First-principles data

r²SCAN+rVV10 predicts that Bi2SbAs (R3m) has a states at the Fermi level per eV per atom of its element (Bi 6s) of 0.025, a states at the Fermi level per eV per atom of its element (Bi 6p) of 0.095, a states at the Fermi level per eV per atom of its element (Sb 5s) of 0.011, a states at the Fermi level per eV per atom of its element (Sb 5p) of 0.17, a states at the Fermi level per eV per atom of its element (As 4s) of 0.023 and a states at the Fermi level per eV per atom of its element (As 4p) of 0.17.
DFT (r2SCAN) gives Ca8IrPd2 (C2/m, No. 12) a field gradient Vzz (Pd) of -2.85 ×10²¹ V/m², a field gradient's asymmetry (Pd) of 0.21, a quadrupole coupling size (Pd) of 45.5 MHz and a highest NQR line (Pd) of 13.5 MHz.
DFT (r2SCAN) gives Li5Au2Tl (I4/mmm, No. 139) a reflectance (450 nm) of 81 %, a reflectance (550 nm) of 85 %, a reflectance (633 nm) of 84 % and a reflectance (650 nm) of 83 %.
DFT (r2SCAN) predicts that TaRu5Ga4 (P4/mmm, No. 123) has a resistivity times mean free path along worst axis of 32.5 ×10⁻¹⁶ Ω m² and a spin polarisation of current of 0.0 %.
r²SCAN+rVV10 predicts that stannite Ag2CdSnSe4 has a hole mass (in the ab plane) of 0.62 m_e and a hole mass (along c) of 0.72 m_e.
r²SCAN+rVV10 predicts that NiZrSnS3 (P21/m, No. 11) has a mean electron mass of 1.00 m_e.
DFT (r2SCAN) predicts that NiIr5Ga6 (P2/m, No. 10) has an electrons per atom (filled shells, Ga 4p) of 2.2 and a band centre from the Fermi level (filled shells, Ga 4p) of -5.26 eV.
DFT (r2SCAN) predicts that Sr2Pd4InAs3 (P-4m2, No. 115) has an absorption of a small sphere in water (400 to 700 nm) of 32 μm²/μm³ and an absorption of a small sphere in water (700 to 1350 nm) of 6.7 μm²/μm³.